Calculated properties

r2SCAN run on AgAl8 intermetallic (space group P-3m1) finished: shear modulus G = 46 GPa, elastic modulus (E) = 119 GPa
the bands' velocities (r2SCAN, with PBEsol's spin-orbit correction) run on lanthanum tin oxide (LaSnO) (space group P4/nmm) finished: plasma frequency ω_p (r²SCAN, with any spin-orbit correction) = 4.34 eV
r2SCAN run on hafnium tin oxide (Hf3SnO8) (space group P1), (-111) surface plane finished: surface energy γ = 1.4 J m⁻²
r2SCAN run on AgTeO3 (space group P2_1/m) finished: calculated density = 6.83 g/cm^3, formation energy with respect to competing phases = -7 meV per atom, cohesive energy per atom = 3.53 eV per atom
r2SCAN+rVV10 run on RePd3 intermetallic (space group P-6m2) finished: shear modulus G = 80 GPa, elastic modulus (E) = 216 GPa
r2SCAN run on titanium tungsten boride (TiWB) (space group Cmcm) finished: magnetic moment per atom = 0.0 μ_B/atom
r2SCAN run on strontium zinc uranium oxide (Sr2ZnUO6) (space group P2_1/c) finished: magnetic moment per atom = 0.0 μ_B/atom
DD-r2SCANH with spin-orbit coupling run on Sr2SiS4 (space group P2_1/m) finished: difference between the lowest direct and fundamental band gaps (E_dir − E_g) in DD-r2SCANH = 0.16 eV
AMSET without the carriers' screening of phonons (r2SCAN's bands fitted to HSE06's, with spin-orbit coupling) run on tungsten telluride (WTe2) (space group R3m) finished: μ_h (AMSET, 900 K) = 61 cm²/(V s), AMSET-calculated p-type power factor maximized over carrier concentration at 900 K = 53.8 μW/(cm K²), S (AMSET, p = 10¹⁹ cm⁻³, T = 900 K) = 476 μV/K, p-type zT_max at 900 K for an assumed κ_lat = 2.36, hole mobility μ_h at 900 K along the second-highest-mobility axis (AMSET) = 87 cm²/(V s), intrinsic hole–polar-phonon scattering rate at 900 K = 19.6 per ps
r2SCAN run on BaMg3Zn2 intermetallic (space group P6/mmm) finished: line resistivity at 8 nm linewidth and 300 K (square cross-section, r2SCAN with any spin-orbit coupling correction) = 34.7 μΩ·cm, τ_Drude (300 K, r2SCAN, SOC-corrected where applicable) = 10.0 fs, Ziman resistivity ρ_e-ph at T = 77 K (r²SCAN plus SOC correction, if any) = 8.35 μΩ·cm, plasma frequency ω_p (r²SCAN, with any spin-orbit correction) = 3.36 eV, relative increase in electron-phonon resistivity with temperature at 300 K in r²SCAN (spin-orbit correction included, if any) = 0.350 % per K, resistivity anisotropy ρ_max/ρ_min = 2.60
r2SCAN+DMFT at 600 K with a fixed double counting run on erbium iron germanide (ErFe6Ge6) (space group P6/mmm) finished: relative change in resistivity for a tenfold reduction in the assumed scattering rate = 17 %, paramagnetic DMFT electronic thermal conductivity at 600 K = 11.4 W m-1 K-1
r2SCAN run on kesterite Ag2ZnGeS4 (space group I-4) finished: calculated density = 4.66 g/cm^3, formation energy with respect to competing phases = -14 meV per atom, cohesive energy per atom = 3.35 eV per atom [expt.: Ag2ZnGeS4 (tetragonal): density = 4.6799 g/cm³ (calculated from X-ray lattice parameters)]
r2SCAN with the gap of HSE06, with independent particles run on In2(CN2)3 (space group R-3c) finished: highest principal refractive index n_max (1310 nm) = 2.39
r2SCAN run on Na5SbO5 (space group C2/m) finished: shear modulus G = 47 GPa, elastic modulus (E) = 116 GPa
r2SCAN run on KNaNb2O6 (space group Pm) finished: calculated density = 4.49 g/cm^3, formation energy with respect to competing phases = 12 meV per atom, cohesive energy per atom = 5.93 eV per atom [expt.: K0.5Na0.5NbO3 (alloy, Amm2): density = 4.46 g/cm³ (hot-pressed, dense ceramic)]
Eliashberg theory (on r2SCAN's linear response, with PBEsol's spin-orbit correction) run on TiTa6W5 intermetallic (space group Amm2), spin-orbit: if heavy finished: coherence length ξ of the defect-free superconductor from r2SCAN, with any correction for spin-orbit interaction = 296 nm, λ⟨ω²⟩ (r2SCAN, with any SOC correction) = 162 meV²
PBEsol run on Y2Ir3Al intermetallic (space group R-3m) finished: smallest principal value of the phonon-limited resistivity tensor at 300 K with spin-orbit coupling (SOC) = 23.32 μΩ·cm, resistivity anisotropy ρ_max/ρ_min with SOC = 3.03, electrical resistivity due to phonon scattering at 77 K in the Ziman approximation, with spin-orbit interaction = 7.88 μΩ·cm, relative temperature coefficient of the electron-phonon resistivity, d(ln ρ)/dT, at 300 K with spin-orbit coupling (SOC) = 0.352 % per K, Drude momentum relaxation time at T = 300 K including spin–orbit interaction = 10.7 fs, ħω_p (PBEsol+SOC) = 3.29 eV
HSE06 run on ZrOSe (space group P2_13) finished: calculated band gap = 3.0 eV
r2SCAN run on barium molybdenum oxide (Ba3MoO6) (space group P2_1/c), (010) surface plane finished: surface energy γ = 0.7 J m⁻²
PBEsol run on niobium germanide (Nb5Ge4) (space group Pnma) finished: calculated density = 8.49 g/cm^3, formation energy with respect to competing phases = 49 meV per atom, DOS(E_F) = 0.59 per eV per atom
r2SCAN+rVV10 run on zirconium tantalum carbide (Zr4TaC4) (space group I4/m) finished: ratio of the two largest principal plasma energies (smaller/larger) = 1, solar-weighted absorptance of a planar surface = 51 %, light transmittance τ_v of a layer of thickness 10 nm under daylight illumination = 31 %, Q_LSP (−ε′/ε″) at 633 nm = 0.00, reflectance at 633 nm = 46 %, difference in %R between polarizations (λ = 633 nm) = 6 points
PBEsol, with HSE06's band energies run on barium praseodymium palladium oxide (BaPr2PdO5) (space group P4/mbm) finished: relative contribution of acoustic phonons to the resistivity for conduction electrons, to the nearest 5 per cent = 0.00 %, electron momentum relaxation time = 3 fs, electron mobility along the highest-mobility axis (full matrix elements) = 2 cm²/(V s), n-type Seebeck coefficient magnitude predicted by that model for 10¹⁸ carriers/cm³ = 680 μV/K, conduction-band density-of-states mass from the HSE06 band structure = 7.51 m_e, basal-plane electron mobility (tetragonal, trigonal or hexagonal crystal) = 2 cm²/(V s)
HSE06 run on NdCuOTe (space group P4/nmm) (remark: 4f levels left out) finished: calculated E_g (direct) = 2.60 eV
anisotropic Eliashberg theory in r2SCAN run on Ti2GaC MAX phase (space group P6_3/mmc) finished: superconducting transition temperature from anisotropic Eliashberg theory in r2SCAN, including any correction for spin-orbit coupling = 0.0 K
r2SCAN run on Zr4CN3 (space group C2/m) finished: calculated band gap = 0.0 eV
r2SCAN run on YGeO (space group P4/nmm) finished: K_0 = 81 GPa
r2SCAN+rVV10 run on potassium barium niobium oxide (K3BaNb4O12) (space group Im-3m) finished: shear modulus G = 123 GPa, elastic modulus (E) = 306 GPa
r2SCAN+DMFT at 600 K with a fixed double counting run on L10 MnGa, double counting: fixed, kelvin: 600, wavelength: 300 finished: PM-phase bandgap E_g in the DMFT calculation of optical spectra = 0.0 eV, reflectivity at 300 nm (DMFT) = 51 %, optical absorption coefficient α at λ = 300 nm (DMFT) = 120.2 per μm, DMFT optical spectral weight below 0.5 eV relative to band theory = 37 %, solar absorptivity of the planar metal surface from dynamical mean-field theory = 44 %, light transmittance τ_v (metal film, thickness 10 nm, DMFT) = 22 %
r2SCAN run on magnesium rhodium gallium germanide (Mg2Rh4GaGe) (space group P4/mmm) finished: ratio of the two largest principal plasma energies (smaller/larger) = 1, solar-weighted absorptance of a planar surface = 46 %, light transmittance τ_v of a layer of thickness 10 nm under daylight illumination = 26 %, Q_LSP (−ε′/ε″) at 633 nm = 0.00, reflectance at 633 nm = 51 %, difference in %R between polarizations (λ = 633 nm) = 1 points
r2SCAN run on MgZnTeSe(100) slab (space group Pca2_1) finished: surface energy γ = 0.4 J m⁻²
r2SCAN+rVV10 run on HfTeS (space group P3m1) finished: shear modulus G = 22 GPa, elastic modulus (E) = 54 GPa
Boltzmann equation in the hybrid HSE06 run on MgZn3Te4 (space group I-42m) finished: off-diagonal share of the lattice thermal conductivity at 300 K in an HSE06 BTE calculation = 1.00 %, max-to-min anisotropy ratio of the phonon thermal conductivity at 300 K from HSE06 BTE calculations = 1.05, phonon thermal conductivity κ_ph at 300 K in the direction of poorest heat conduction, calculated with HSE06 = 12.2 W m-1 K-1, average phonon linewidth as a percentage of frequency at 300 K from a BTE calculation at the HSE06 level = 1.00 %, HSE06-BTE ⟨κ_l⟩ at 300 K = 12.62 W m-1 K-1